Simulation summary

Task: estimate the r²SCAN+rVV10//rev-vdW-DF2 result for the surface reaction SiH<sub>2</sub>Cl<sub>2</sub>(a) → SiHCl<sub>2</sub>(a) + H(a) on the Si termination of TaSi<sub>2</sub>(10-12) in the presence of 11.8 preadsorbed Si atoms per nm² (surface cell area 1.53 nm²) (remark: not checked against measurements).
Answer: reaction energy with each species adsorbed separately -1.21 eV

Task: estimate the r²SCAN+rVV10 result for a free-standing (100) film of 6 cation layers cut from polar orthorhombic (Pca21) HfO2 (polar axis c, 1×2 cell, bare, doped with 2 Dy for Hf and 1 O vacancy per 51 Å² cell, dopants in the second cation layer) (remark: not checked against measurements; the k-mesh can miss a band edge; 4f levels left out).
Answer: dopant-side surface ionization potential 7.62 eV, ionization energy I of the face farther from the dopants 7.67 eV, electron affinity (E<sub>vac</sub> − E<sub>C</sub>), near-dopant face 3.31 eV, EA (far face) 3.36 eV and calculated bandgap (counting any surface states) 4.31 eV